ωB97X-D3(BJ) run on gaseous BeCl2⁻, doublet, anion of: beryllium dichloride finished: Hirshfeld atomic charge of Be = -0.18 e, Hirshfeld (stockholder) charge of each Cl atom = -0.41 e, Hirshfeld ρs(Be) = 0.83, unpaired spin population on each chlorine from Hirshfeld analysis = 0.09
ωB97X-D3(BJ) run on gaseous BeI⁺, singlet, cation of: beryllium monoiodide finished: Hirshfeld atomic charge of Be = 0.82 e, Hirshfeld atomic charge of I = 0.18 e
ωB97X-D3(BJ) run on gaseous BeI2, name: beryllium diiodide finished: Hirshfeld atomic charge of Be = 0.26 e, Hirshfeld (stockholder) charge of each I atom = -0.13 e
ωB97X-D3(BJ) run on gaseous Be(OH)⁻, singlet, anion of: hydroxoberyllium finished: Hirshfeld atomic charge of Be = -0.61 e, total Hirshfeld charge on the hydroxido ligand = -0.39 e
ωB97X-D3(BJ) run on gaseous BeF⁻, singlet, anion of: beryllium monofluoride finished: Hirshfeld atomic charge of Be = -0.63 e, Hirshfeld atomic charge of F = -0.37 e
ωB97X-D3(BJ) run on gaseous BeMe2, name: dimethylberyllium finished: Hirshfeld atomic charge of Be = 0.41 e, net Hirshfeld charge of each methyl (CH3) ligand = -0.20 e